Calculated properties

[r2SCAN+rVV10] amorphous HfO₂ (6.7 OH nm⁻²) with co-adsorbed WCl₄ and Cl from WCl₅ dissociation, reaction WCl4* + H2 → WHCl3* + HCl, 1.19 nm² surface unit cell (remark: not checked against measurements; one patch of a glass that a learned potential made): activation barrier from the adsorbed state = 1.21 eV, apparent activation energy relative to the separated reactants = 1.15 eV, reaction energy to the adsorbed products, relative to the separated reactants = 0.93 eV, reaction energy between isolated reactants and isolated products = 1.41 eV, desorption energy E_des of the gas-phase product = 0.48 eV